{"formula": "single Re atom adsorbed on W(110)", "xc": "r2SCAN+rVV10", "d_min(adatom–W) at the saddle point of the lowest-energy hopping path [Å]": 2.35, "saddle-point height over the outermost atom of the clean surface, lowest-energy hopping path [Å]": 1.84, "Bader charge at the transition state for the most favourable hop [e]": -0.53, "adatom spin moment magnitude (Hirshfeld) at the lowest-barrier hopping saddle point [Bohr magnetons]": 0.00}